Calculated properties

D022 Al3Hf (I4/mmm, No. 139) (single-crystalline D0_22 phase, (100) top surface, in-plane current with I ⟂ [010], specularity parameter p = 0 at all surfaces) was studied in r2SCAN + a Boltzmann size-effect model (remark: not checked against measurements; its bulk resistivity comes from a calculation that missed its lab check), where its ρ_film (5 nm, 295 K) equals 24.1 micro-ohm cm, its ρ_film (10 nm, 295 K) equals 17.5 micro-ohm cm and its ρ_film (20 nm, 295 K) equals 13.8 micro-ohm cm.
The reaction H(g) + CH3* → CH2* + H2(g) (abstraction by a radical) at a surface Si atom at a step's edge on otherwise H-covered 4H-SiC(000-1) with bilayer steps (a neighbouring Si bears H, 2.62 nm² cell) was studied in transition-state theory on RPBE//r2SCAN+rVV10 (remark: r2SCAN+rVV10 missed its lab check on barriers; a barrierless path may exist), where its log10 of the reaction rate per free site in s⁻¹ from the gas at 1 Torr and 1100 °C equals 4.8, its log10 of the reaction rate per free site in s⁻¹ from the gas at 1 Torr and 1350 °C equals 4.9 and its log10 of the reaction rate per free site in s⁻¹ from the gas at 1 Torr and 1600 °C equals 5.0.
Zn segregated at the Σ5 (310)[001] symmetric tilt grain boundary in fcc Rh (area per solute atom of 0.91 nm²) was studied in r2SCAN (remark: not checked against measurements), where its segregation energy to the free surface, referenced to a substitutional solute in bulk Rh, most favourable site on either fracture surface (negative favours segregation) equals -0.92 eV.
Within r2SCAN+rVV10, the reaction SiH3* → SiH2* + H* (further dissociation; following SiH4 → SiH3* + H*; the grafted Si is bonded to three Ir of the surface) on unpassivated Ir(111) surface (1.02 nm² simulation cell) (remark: not checked against measurements; a ligand had already left the adsorbed group, unlike in the equation; the starting fragment isn't quite the equation's) is found to have a reaction energy (ΔE_rxn) of -0.75 eV and a ΔE_rxn, product at the best site found of -0.82 eV.
Within harmonic transition-state theory on optB88-vdW//rev-vdW-DF2, the decomposition of surface-bound MoO2F2 to surface-bound MoOF2 and O on Mo(110) with 10.7 coadsorbed H atoms per nm² (periodic surface cell of 1.12 square nanometres) (remark: the same calculation in rev-vdW-DF2 missed its lab check on clean surfaces' barriers; only an estimate, as no saddle converged; may be too fast, as any rise to the separated fragments isn't counted) is found to have a log10 of the forward rate constant in s⁻¹ at 200 °C of 9.2, a log10 of the forward rate constant in s⁻¹ at 300 °C of 9.8, a log10 of the forward rate constant in s⁻¹ at 400 °C of 10.3 and a log₁₀ of the reaction probability per gas-surface collision at 300 °C, without blocking by the layer of 0.0.
Within B2GP-PLYP-D3(BJ)//ωB97X-D3(BJ), the gas-phase dissociative ionization e⁻ + ZrCl(NMe2)2 → ZrCl(NMe2)⁺ + NMe2 + 2 e⁻ (remark: not checked against measurements) is found to have a thermochemical reaction threshold ΔE(0 K) of 10.26 eV.
Within PBEsol ΔSCF on r2SCAN+rVV10 geometries, an O atom (bonded to 2 O) of intact adsorbed O3 on clean TiN(100) surface (areal coverage of 0.86 per square nanometer) (remark: not checked against measurements; at best metastable, as a reacted form is lower) is found to have a core-level O 1s binding-energy shift (relative to O bonded to 2 O in gaseous O3, after adding the adsorbate-free surface's work function) of -11.42 eV.
Sb on Si's site in beta-Si3N4 (P63/m) (charge 0, spin 1/2, about Cs symmetry, nucleus: N with 2 Si at 1.70 to 1.71 Å and 1 Sb at 1.99 Å, 1.99 Å from the atom with the most spin) was studied in r2SCAN on HSE06 geometries (remark: this charge is never the stable one; in a test radical the isotropic part was over 25% off the all-electron value), where its ¹⁴N Fermi contact hyperfine constant equals 32.2 MHz and its dipolar hyperfine coupling T of ¹⁴N (A∥ = A_iso + 2T) equals 3.83 MHz.
the reaction CH2NH* → CH2* + NH* on Si-terminated TaSi2(10-12) was studied in optB88-vdW//rev-vdW-DF2 (remark: the same calculation in rev-vdW-DF2 missed its lab check; the surface itself rearranges), where its activation barrier relative to the adsorbed reactant equals 0.97 eV and its transition-state level on the energy profile, with the gas-phase reactant as zero equals -1.10 eV.
A free-standing 1 nm diameter [001] nanowire of TiSi2 (titanium disilicide) (Fddd, No. 70) (axes chosen so that a < b < c, 48-atom Ti16Si32 repeat unit) was studied in r2SCAN (remark: this method missed its lab check on elements' work functions; partly reconstructed from the ideal cut; magnetic here, unlike the bulk, perhaps spuriously), where its work function equals 4.15 eV.
t-phase HfO2 (space group P42/nmc) with 3.12 cation% Al and 3.12 cation% Ta (fully relaxed Hf30AlTaO64 supercell, one special quasi-random structure) was studied in r2SCAN+rVV10 (remark: this method missed its lab check; the tetragonal cell is distorted, and is tetragonal only on average), where its energy difference from the polar Pca2_1 phase, E − E(Pca2_1) equals 55.5 meV per formula unit.
Within r2SCAN with half a core hole, an O atom (neighbours Ga at 1.85 Å (which has 5 O), In at 2.14 Å (6 O), In at 2.24 Å (6 O)) in am-InGaZnO4 (quenched structure 2, no defects, broadening of 1 eV, energy axis shifted so the ZnO peak matches experiment) (remark: not checked against measurements; a learned potential made the glass) is found to have an O K-edge absorption cross section at the 1st of 6 peaks of 0.94 Mb, a X-ray absorption cross-section σ at the 2nd of 6 O K-edge peaks of 0.83 Mb, an O K-edge absorption cross section at the 3rd of 6 peaks of 0.69 Mb, an O K-edge NEXAFS peak height (absolute cross section, 4th of 6 peaks) of 0.80 Mb, an O K-edge NEXAFS peak height (absolute cross section, 5th of 6 peaks) of 0.81 Mb and an O K-edge NEXAFS peak height (absolute cross section, 6th of 6 peaks) of 0.39 Mb.